[hybrid DFT (HSE06)] CaCuP4O12 in C2/c: theoretical band gap = 4.15 eV